Simulation summary

rev-vdW-DF2//r²SCAN+rVV10 predicts that a full inhibitor layer of aniline (bound by aniline + OH* → C6H6N* + H2O) on hydroxylated m-HfO2(-111) (2.3 terminal OH/nm², 2.3 bridging OH/nm²) (A = 1.31 nm², θ = 4.6 molecules nm⁻²) (remark: r2SCAN+rVV10 missed its lab check on layers' densities and losses; the full layer is unfavourable at 200 °C and 100 Pa) has an average reaction energy per molecule of 0.32 eV. transition-state theory on rev-vdW-DF2//r²SCAN+rVV10 predicts that tricarbonyl(trimethylenemethane)ruthenium adsorbed on a full inhibitor layer of phenol (bound by phenol → C6H5O* + ½ H2; 5.6 per nm²), less one molecule per cell, on clean TiN(100) surface (slab cell with a surface area of 1.78 nm²) (remark: not checked against measurements; with estimated vibrations) has an Arrhenius E_des for intact molecular desorption at 250 °C of 0.60 eV, a base-10 logarithm of the rate constant for desorption of the intact molecule in s⁻¹ at 150 °C of 10.3, a base-10 logarithm of the rate constant for desorption of the intact molecule in s⁻¹ at 250 °C of 11.7 and a base-10 logarithm of the rate constant for desorption of the intact molecule in s⁻¹ at 350 °C of 12.7. transition-state theory on optB88-vdW//r²SCAN+rVV10 gives RuO4 adsorbed on a full inhibitor layer of butyltrihydroxysilane (bound by Si(nBu)(OH)3 → SiC4H11O3* + ½ H2; 5.1 per nm²), less one molecule per cell, on clean (0001) surface of ruthenium (at a gas pressure of 10 Pa, in a 1.57 nm² simulation cell) (remark: not checked against measurements; the adsorbed precursor is ionized, so this holds only at about one per cell; the reference layer relaxed to a lower form; with estimated vibrations) a base-10 logarithm of the equilibrium fractional coverage of the intact adsorbate at 250 °C, without reactions of -0.7. transition-state theory on rev-vdW-DF2//r²SCAN+rVV10 predicts that the reaction [C5H7O2]* + AlMe2(OiPr) → Me* + [C5H7O2]AlMe(OiPr)* (AlMe2(OiPr) = isopropoxodimethylaluminium) at a full inhibitor layer of acetylacetone (enol) (bound by Hacac → C5H7O2* + ½ H2; 2.7 per nm²) on clean (111) surface of copper (at a gas pressure of 10 Pa, in a 1.48 nm² simulation cell) (remark: not checked against measurements; a product has no bond to the surface, and might desorb; from a constrained structure, not a true saddle; with estimated vibrations) has a lg(k_rev/s⁻¹), T = 250 °C of 1.5. transition-state theory on r²SCAN+rVV10 predicts that the reaction Ru(tmm)(CO)3 → Ru(tmm)(CO)2* + CO* (Ru(tmm)(CO)3 = tricarbonyl(trimethylenemethane)ruthenium) at a full inhibitor layer of aniline (bound by aniline → C6H6N* + ½ H2; 2.7 per nm²) on clean (110) surface of tungsten (at a gas pressure of 10 Pa, in a 1.48 nm² simulation cell) (remark: not checked against measurements; the product can fall back, so it assumes a further step that takes 1 s; with estimated vibrations) has a log10 of net reaction events per site per second at 150 °C, disregarding competing reactions of 1.4, a log10 of net reaction events per site per second at 250 °C, disregarding competing reactions of -2.1 and a log10 of net reaction events per site per second at 350 °C, disregarding competing reactions of -4.5. transition-state theory on rev-vdW-DF2//r²SCAN+rVV10 gives H2 adsorbed on methylated amorphous SiO2 (a model of SiOCH), with 2.8 Si-CH3 and 1.4 OH per nm², carrying the product of O-H* + Mo(MeCp)(CO)2(NO) → O-Mo(CO)2(NO)* + MeCpH (at a gas pressure of 10 Pa, in a 1.45 nm² simulation cell) (remark: not checked against measurements; one patch of a glass that a learned potential made; the slab may have a lower form) a base-10 logarithm of the equilibrium fractional coverage of the intact adsorbate at 250 °C, without reactions of -10.0. transition-state theory on r²SCAN+rVV10 predicts that the reaction MoCl5 → MoCl4* + Cl* at a full inhibitor layer of 3-hexyne (bound by hexyne + H* → C6H11*; 2.8 per nm²), less one molecule per cell, on wurtzite CoO(0001) with 5.7 bridging OH per nm² (a model of native cobalt oxide) (at a gas pressure of 10 Pa, in a 1.40 nm² simulation cell) (remark: not checked against measurements; a surface atom is drawn up, over an unknown barrier; with estimated vibrations) has a lg(k_rev/s⁻¹), T = 400 °C of 9.8. transition-state theory on rev-vdW-DF2//r²SCAN+rVV10 predicts that the reaction Ru(dmpd)* + H2 → RuH* + Hdmpd on β-Si3N4(0001) with 6.0 OH and 6.0 NH per nm², carrying the product of O-H* + Ru(dmpd)2 → O-Ru(dmpd)* + Hdmpd (at a gas pressure of 10 Pa, in a 1.50 nm² simulation cell) (remark: not checked against measurements; a spin crossing wasn't calculated; the precursor's own reaction is doubtful; the product can fall back, so it assumes a further step that takes 1 s; the saddle may be that of another motion; the slab has a lower form) has a log10 of net reaction events per site per second at 150 °C, disregarding competing reactions of -11.0, a log10 of net reaction events per site per second at 250 °C, disregarding competing reactions of -11.0, a log10 of net reaction events per site per second at 350 °C, disregarding competing reactions of -11.0 and a log10 of net reaction events per site per second at 450 °C, disregarding competing reactions of -10.5. transition-state theory on rev-vdW-DF2//r²SCAN+rVV10 gives the reaction MoF6 → MoF4* + F* + F* at a full inhibitor layer of butanal (bound by butanal → C4H7O* + ½ H2; 5.9 per nm²) on bare Mo(110) (1.54 nm² cell, gas at 10 Pa) (remark: not checked against measurements; each molecule is taken to wait as the bound ion; from a constrained structure, not a true saddle; the adsorbed precursor is ionized, so this holds only at about one per cell; the inhibitors move aside, over an unknown barrier; the top may be a constrained point on the way into the layer; with estimated vibrations) a log10 of net reaction events per site per second at 250 °C, disregarding competing reactions of -7.6, a log10 of net reaction events per site per second at 400 °C, disregarding competing reactions of -5.4 and a log10 of net reaction events per site per second at 550 °C, disregarding competing reactions of -4.2.